formula  case  functional  remark  (+2/+1) charge transition level above the VBM of monolayer WS2 [eV]  transition level below conduction band of monolayer WS2 (+2/+1) [eV]  defect level (+2/+1) above E_V of a-HfO2 [eV]  depth of the (+2/+1) defect level below the conduction band edge of amorphous HfO2 [eV]
V_O near the interface of amorphous HfO2 deposited on monolayer WS2  interface 1, depth 1.1 Å into a-HfO2, 2 hafnium neighbors  HSE06+D3(BJ)  one site in one model; one charge is only metastable; the defect moves or rebonds away from this site; a lower structure may be missing; this method missed its lab check  3.50  -1.43  4.76  0.79